DFT results

| Crystal | Symmetry | System | Theory | Work function [eV] |
|---|---|---|---|---|
| Bi1 Os1 Se1 | P21/c | (010) facet, 9.6 Å film | DFT (r2SCAN) | 4.6 |
| N3 W2 | - | sheet | DFT (PBEsol) | 7.0 |